Calculated properties

Formula  Space group  Case  Theory  Result
Sr₂CeO₄(010) slab  Pbam  10.3 Å film  HSE06 hybrid DFT  average distance from each atom to its closest neighbor 2.274 Å; slab thickness between the outermost nuclei 8.819 Å; shortest interatomic distance 2.139 Å
MnFe₂B  I4̄  -  r2SCAN meta-GGA  length of lattice vector a 8.644 Å; lattice parameter c 4.337 Å; mass density 7.274 g/cc; average distance from each atom to its closest neighbor 2.149 Å; shortest interatomic distance 2.138 Å